{"compound": "Ga2Rh2ScLa", "space_group": "P-3m1, No. 164", "system": "(0001) surface, half a plane of La termination above Ga", "method": "DFT (r2SCAN)", "E_vac − E_F [eV]": 1.8}
{"compound": "Pt2KS3", "space_group": "R-3m, No. 166", "system": "sulfur vacancy defect (VS)", "method": "r2SCAN with HSE06 band edges", "E(2+/+) - E_VBM [eV]": 0.21, "E_CBM - E(2+/+) [eV]": 1.90, "E(+/0) - E_VBM [eV]": 0.53, "E_CBM - E(+/0) [eV]": 1.59, "E(0/−) - E_VBM [eV]": 1.85, "E_CBM - E(0/−) [eV]": 0.26}
{"compound": "AlGaCu2Te4", "space_group": "I-4, No. 82", "system": "tellurium vacancy defect (VTe), in the growth that favours it most", "method": "r2SCAN+rVV10 with HSE06 band edges", "remark": "further charges may be stable", "formation energy with the Fermi level at midgap [eV]": 2.41}
{"compound": "CrAsSe4", "space_group": "C2/m, No. 12", "method": "r2SCAN+rVV10", "net moment μ_net of the free-standing layer [μB per formula unit]": 2.5, "layer thickness z_max − z_min from atomic coordinates [Å]": 2.97, "layer-to-layer distance in the crystal [Å]": 5.82, "shortest interlayer contact [Å]": 3.52}